Calculated properties

With r²SCAN, we obtain for the (131) surface of Zr2Se2S (space group C2/m) a specific surface energy of 0.58 J/m².
With r²SCAN, we obtain for NaPd2AuSi2 (space group Imma) a formation energy from the elements of -0.47 eV per atom.